Computed values

Calculations on PSeZr [Immm, no. 71] with r²SCAN yield a shear modulus G of 53 GPa and a Young's modulus of 131 GPa. Calculations on MgNi2Ti [Fm-3m, no. 225] with r²SCAN yield a shear modulus G of 56 GPa and a Young's modulus of 149 GPa. Calculations on CrFeLu2Si4 [Amm2, no. 38] with r²SCAN yield a shear modulus G of 76 GPa and a Young's modulus of 190 GPa. With r²SCAN, we obtain for AlB5CuTi2 [Cmcm, no. 63] a shear modulus G of 192 GPa and a Young's modulus of 447 GPa. Calculations on Cl6Cs3Tl [F-43m, no. 216] with r²SCAN yield a shear modulus G of 6 GPa and a Young's modulus of 15 GPa. With r²SCAN, we obtain for Hg2Ti4N3 [P-3m1] a shear modulus G of 65.5 GPa and a Young's modulus of 174 GPa. With r²SCAN, we obtain for BGaMn [Cmmm, no. 65] a shear modulus G of 92 GPa and a Young's modulus of 224 GPa. With r²SCAN, we obtain for GdNb2BeB5 [P63/mmc] a shear modulus G of 214 GPa and a Young's modulus of 486 GPa. With GGA-PBE, we obtain for Heusler Au2InTi a shear modulus G of 19 GPa and a Young's modulus of 55 GPa. With r2SCAN+rVV10, we obtain for BaMg2O8V2 [R-3, no. 148] a shear modulus G of 51.1 GPa and a Young's modulus of 126 GPa. With r²SCAN, we obtain for IrZn [Pm-3m, no. 221] a shear modulus G of 91 GPa and a Young's modulus of 241 GPa. Calculations on TmMgIn [P-62m] with GGA-PBE yield a shear modulus G of 40 GPa and a Young's modulus of 97 GPa. With r²SCAN, we obtain for AsNi2 [Cmc2_1, no. 36] a shear modulus G of 57 GPa and a Young's modulus of 154 GPa. Calculations on NaNi2P [P6_3/mmc, no. 194] with r²SCAN yield a shear modulus G of 32 GPa and a Young's modulus of 83 GPa. With r2SCAN+rVV10, we obtain for Cd3Cl10P12Si13 [P-3, no. 147] a shear modulus G of 19 GPa and a Young's modulus of 48 GPa. Calculations on AlMoSi [Fdd2, no. 43] with r²SCAN yield a shear modulus G of 115 GPa and a Young's modulus of 287 GPa. Calculations on LaNaO4Ti [P4/nmm, no. 129] with r²SCAN yield a shear modulus G of 55 GPa and a Young's modulus of 144 GPa. With r2SCAN+rVV10, we obtain for LiAlCl4 [P21/c] a shear modulus G of 9.1 GPa and a Young's modulus of 22.6 GPa. With r2SCAN+U, we obtain for manganese(IV) oxide (MnO2) [Pbca, no. 61] a shear modulus G of 122 GPa and a Young's modulus of 307 GPa. Calculations on Ga2Zr3 [P4/mbm, no. 127] with GGA-PBE yield a shear modulus G of 66 GPa and a Young's modulus of 166 GPa. With r²SCAN, we obtain for BaFS [Cmce, no. 64] a shear modulus G of 20 GPa and a Young's modulus of 53 GPa. Calculations on titanyl fluoride (TiOF2) [P4mm, no. 99] with r2SCAN+rVV10 yield a shear modulus G of 55 GPa and a Young's modulus of 142 GPa. With r²SCAN, we obtain for MnNiGa3 [P3m1] a shear modulus G of 54 GPa and a Young's modulus of 139 GPa. Calculations on LiO3Pu [P6_3/mmc, no. 194] with r²SCAN yield a shear modulus G of 46.9 GPa and a Young's modulus of 129 GPa. With r²SCAN, we obtain for O2PaTi2 [Cmmm, no. 65] a shear modulus G of 115 GPa and a Young's modulus of 288 GPa. Calculations on In2NiTe4 [I4/m, no. 87] with r²SCAN yield a shear modulus G of 17 GPa and a Young's modulus of 40 GPa. With GGA-PBE, we obtain for Ni9Ga [P4/m] (no spin) a shear modulus G of 76 GPa and a Young's modulus of 202 GPa. With r²SCAN, we obtain for B3MnMo2 [Cmcm, no. 63] a shear modulus G of 187 GPa and a Young's modulus of 458 GPa. With r2SCAN+rVV10, we obtain for Hg2IBr3 [P21] a shear modulus G of 6 GPa and a Young's modulus of 14 GPa. Calculations on Be4O7Y2 [P-4, no. 81] with r²SCAN yield a shear modulus G of 83 GPa and a Young's modulus of 210 GPa. Calculations on C2NbV [R-3m, no. 166] with GGA-PBE yield a shear modulus G of 207 GPa and a Young's modulus of 504 GPa. Calculations on GeRh2V [I4/mmm, no. 139] with r²SCAN yield a shear modulus G of 87 GPa and a Young's modulus of 230 GPa.